Simulation summary

formula  space group  system  theory  remark  resonant frequency of phonon–defect scattering [THz]
4H-CSi  P6₃mc, hexagonal  hafnium replacing carbon (Hf_C), 4H polytype, hexagonal (h) C site, charge +2, Hf relaxed off the site, like an interstitial beside a vacancy  PBEsol (partly with r²SCAN force constants) + T-matrix  not checked against measurements; the defect's scattering is probably a little low; a weak resonance can come from the cell's size; from a small supercell, whose images affect the defect strongly  3.2